Calculated properties

monoclinic CaCr2F10 (C2, No. 5) was studied in r2SCAN+U, where its calculated Eg equals 1.47 eV.